Simulation summary

HSE06 predicts that the SrNbNO2(100) surface in I4cm (11.1 Å thick layer) has a mean distance to the nearest neighbour of 2.002 Å, a distance between the film's outermost nuclei of 10.25 Å and a shortest distance between two atoms of 1.808 Å. HSE06 predicts that Mg substituting for Ga (site 1 of 4) in Ga4N2PAs in Pm (1-in-16 replacement) has a density of states within about 0.4 eV of the Fermi level of 0.108 states/eV per atom.